Computed values

EuNiGe (P21/c) | r2SCAN | nearest-neighbour bond length d(Ni–Ge): 2.29 Å | nearest-neighbour bond length d(Eu–Ni): 2.85 Å
SnGa4Ba4Se12 (P-421c) | r2SCAN+rVV10 | nearest-neighbour bond length d(Ga–Se): 2.36 Å | nearest-neighbour bond length d(Sn–Se): 2.54 Å | nearest-neighbour bond length d(Ba–Se): 3.28 Å
BeRb2SiTe4 (Fddd) | r2SCAN+rVV10 | nearest-neighbour bond length d(Be–Te): 2.48 Å | nearest-neighbour bond length d(Si–Te): 2.50 Å | nearest-neighbour bond length d(Rb–Te): 3.82 Å
AuPdMg (P63/mmc) | r2SCAN | nearest-neighbour bond length d(Mg–Au): 2.61 Å | closest Pd–Pd contact distance: 2.79 Å